First-principles data

Q: What does HSEsol give for the (010) surface of TiW3 [Immm] (8.9 Å film) (remark: doubtful: it includes the strain energy of another functional's geometry)?
A: The surface energy is 3.47 J/m².

Q: What does HISS give for Ni substituting for Ta in θ-TaN [P-6m2] (1 in 18)?
A: The density of states within about 0.4 eV of the Fermi level is 0.088 states/eV per atom.

Task: estimate the DFT (LDA) result for a neutral Pd antisite on the Ge site in GePd3Sr2 [R-3m, No. 166] (24-atom cell, chemical potentials of the pure elements) (remark: doubtful: it includes the strain energy of another functional's geometry).
Answer: formation energy 0.18 eV

Task: estimate the DFT-r2SCAN result for the Be2Hf (11-20) surface [P6/mmm, No. 191] (3.8-Å-thick slab).
Answer: mean distance to the nearest neighbour 2.315 Å, distance between the film's outermost nuclei 2.096 Å and shortest distance between two atoms 2.214 Å

Task: estimate the EAM (force field) result for AlPd2Pt [P4/mmm, No. 123].
Answer: bulk modulus 202 GPa

Q: What does DFT-r2SCAN give for Cu substituting for Rh (next to 4 Rh, 8 Ti and 2 V) in Rh5Ti6V [C2/m, No. 12] (1 of 15 replaced)?
A: The substitution energy is 1.53 eV.

Q: What does vdW-DF3-opt1 give for the (0001) surface of hexagonal YH3O3 [P63/m] (7.0 Å film)?
A: The electron affinity is 1.83 eV.

Q: What does DFT-PBEsol give for Ni substituting for Fe in L12 FePd3 [Pm-3m, No. 221] (dopant: Ni, 12.5%)?
A: The density of states within about 0.4 eV of the Fermi level is 1.062 states/eV per atom, the spin polarisation near the Fermi level is -42.80 % and the largest spin moment on one atom is 3.310 μB.

Q: What does rev-vdW-DF2 give for the CSnV2 MAX phase (11-20) surface [P63/mmc, No. 194] (7.7-Å-thick slab)?
A: The work function is 4.17 eV.

Q: What does DFT-PBEsol give for the (110) surface of FePd4 [I4/m] (4.3 Å film)?
A: The net magnetic moment is 0.94 μB per atom.

Q: What does DFT-r2SCAN give for a neutral Si vacancy (site 3 of 4) in Ge2Si [Pmm2, No. 25] (48-atom simulation cell)?
A: The mean outward shift of the defect site's first shell of neighbours is -0.194 Å and the largest shift of a host atom is 0.293 Å.

Q: What does DFT-r2SCAN give for a (110) slab of FeInTi2 (≈8-Å-thick layer with the outermost In substituted by Cd, indices in the ordered crystal's lattice basis)?
A: The density of states within about 0.2 eV of the Fermi level is 0.885 states/eV per atom.

Task: estimate the DFT-r2SCAN result for a neutral Li interstitial in β-FeO4S (48-atom cell, chemical potentials of the pure elements).
Answer: formation energy -0.77 eV

Task: estimate the DFT-r2SCAN result for a neutral Co vacancy (next to 2 Co and 10 Ir) in Co3Ir5 [Cmmm, No. 65] (32-atom simulation cell).
Answer: density of states within about 0.4 eV of the Fermi level 1.107 states/eV per atom, spin polarisation near the Fermi level -16.07 %, net spin moment of the cell 28.26 μB and largest spin moment on one atom 2.019 μB

Task: estimate the HSEsol result for the (100) surface of YCo2Ge2 [P4/nmm] (8.0 Å film).
Answer: work function 4.18 eV

Q: What does DFT-HSE06 give for the (010) surface of Pt4Pd3 [Immm] (9.8 Å film)?
A: The density of states within about 0.2 eV of the Fermi level is 1.082 states/eV per atom.

Q: What does DFT-r2SCAN give for FeNi2W [P4/mmm, No. 123]?
A: The density of states within about 0.4 eV of the Fermi level is 0.740 states/eV per atom.

Task: estimate the r²SCAN+rVV10 result for CuNiPdSn [I-4m2, No. 119].
Answer: density of states within about 0.4 eV of the Fermi level 0.420 states/eV per atom

Q: What does DFT-r2SCAN give for Al4Pt2TaTi [Pmm2, No. 25]?
A: The lattice constant a is 3.691 Å, the lattice constant b is 3.942 Å, the lattice constant c is 8.488 Å, the density is 9.775 g/cm³, the mean distance to the nearest neighbour is 2.701 Å and the mean distance from Al to its 12 nearest neighbours is 2.815 Å.

Task: estimate the r²SCANh result for vanadium substituting for Hg (site 5 of 7) in Hg7Se2Te5 [P1, No. 1] (1 of 14 replaced) (remark: doubtful: the moment doesn't fit the electron count, so bands are partly filled on this k-mesh).
Answer: calculated gap between filled and empty levels 0.000 eV, net spin moment of the cell 2.5 μB and largest spin moment on one atom 2.417 μB

Task: estimate the r²SCAN+D4 result for a neutral Fr vacancy in F3FrSr [Pm-3m, No. 221] (35-atom simulation cell).
Answer: net spin moment of the cell 1 μB and largest spin moment on one atom 0.057 μB

Q: What does r²SCAN+SOC give for W substituting for vanadium in L12 Co3V (1 of 8 replaced)?
A: The density of states within about 0.4 eV of the Fermi level is 0.786 states/eV per atom.

Task: estimate the rSCAN result for Cl4Cu3Li [I-42m, No. 121] (remark: doubtful: it includes the strain energy of another functional's geometry).
Answer: formation energy -0.92 eV per atom

Q: What does PET-OMAD-S (machine-learned potential) give for Au2SbSn [R-3m, No. 166]?
A: The volume is 22.5 Å³ per atom.

Q: What does DFT-PBEsol give for a neutral Ru antisite on the Rh site (site 2 of 2) in Al6CoRh3Ru2 [I4/mmm, No. 139] (24-atom simulation cell)?
A: The density of states within about 0.4 eV of the Fermi level is 0.379 states/eV per atom.

Q: What does rVV10 give for an isolated sheet of Pt2Se10Sn2Ti [C2/m, No. 12] (2 ML)?
A: The work function is 5.58 eV.

Task: estimate the r²SCAN+rVV10 result for AuPtW [P4/nmm, No. 129].
Answer: density of states within about 0.2 eV of the Fermi level 0.413 states/eV per atom

Task: estimate the MGGAC result for the FeHf4 (100) surface [I4/m, No. 87] (3.8-Å-thick slab).
Answer: work function 3.97 eV

Q: What does DFT-PBEsol give for the BiSeY (100) surface [P4/nmm, No. 129] (6.3-Å-thick slab)?
A: The calculated band gap is 0.00 eV.

Task: estimate the DFT (LDA) result for Al2Cu3Te6 [R3, No. 146].
Answer: density of states within about 0.4 eV of the Fermi level 0.516 states/eV per atom

Q: What does PBEsol+U give for ordered ZnTe0.5S0.5 [P-4m2, No. 115]?
A: The calculated band gap is 0.98 eV.
Experiment gives ZnTe0.5S0.5 (alloy) a band gap of 2.36 eV.

Q: What does DFT-r2SCAN give for Ru substituting for Si in K2NiF4-type Ca2SiO4 [I4/mmm] (1 in 5)?
A: The net spin moment of the cell is 2 μB.